Task: estimate the DFT-LDA result for calcite-type gallium borate (space group R-3c).
Answer: computed maximum bandgap in the neighbourhood of the Fermi energy 4.178 eV and computed E<sub>LUMO</sub> − E<sub>HOMO</sub> 4.178 eV